Computed values

Cs2KTeH (P4/mmm)
functional: PBE0
remark: doubtful: it includes the strain energy of another functional's geometry
energy of mixing from K3TeH and Cs3TeH in the Pm-3m structure: 29.01 meV/atom

ordered AlP₀.₇₅Sb₀.₂₅ (R3m), iron dopant on an aluminum site (FeAl) (site 4 of 4), 1 out of 16
functional: r²SCAN
density of states within about 0.4 eV of the Fermi level: 0.125 states/eV per atom
spin polarisation near the Fermi level: -59.13 %
net spin moment of the cell: 4.451 μB
largest spin moment on one atom: 3.413 μB

rock-salt LiCl (Fm-3m), (110) surface, 14.3 Å film
functional: r²SCAN
mean distance to the nearest neighbour: 2.452 Å
distance between the film's outermost nuclei: 12.72 Å
shortest distance between two atoms: 2.362 Å

NiPt₃GeSi₃ (Pm)
functional: GGA-PBE
density: 11.08 g/cm³
mean distance to the nearest neighbour: 2.396 Å
lattice constant a: 5.575 Å
lattice constant b: 3.592 Å
lattice constant c: 5.992 Å
β of the conventional cell: 90.08 °

Pt2GeSi (P21/m)
functional: AM05
calculated band gap: 0.0 eV

TiMoN2 (P-3m1)
functional: PET-OMat-S (machine-learned potential)
volume: 10 Å³/atom

HfZrGe₂Si₂N₈ (Pm)
functional: PET-OMat-S+D3(BJ) (machine-learned potential)
highest zone-centre vibration of the computed cell: 950.5 cm⁻¹

Co-Ni compound Co₃Ni (P4/mmm), (110) slab, 5.2 Å thin film
functional: vdW-DF-cx
work function: 4.5 eV

InS (indium sulfide) (C2/m), nanosheet, N = 5 layers
functional: DFT-LDA
hole mass (harmonic mean over directions): 0.789 m_e

AlInGa₂S₆ (aluminum indium gallium sulfide) (R3)
functional: GGA-PBEsol
longitudinal speed of sound in a polycrystal: 5.797 km/s
transverse speed of sound in a polycrystal: 2.878 km/s
elastic Debye temperature: 361.7 K

ordered Zr₀.₅Ti₀.₅Te₂ (P2/m), nanosheet, N = 3 layers
functional: PBE+D3(BJ)
work function: 4.9 eV

WTiSe₄ (tungsten titanium selenide) (Pmma)
functional: r²SCAN+D3(BJ)
energy of formation: -0.8 eV/atom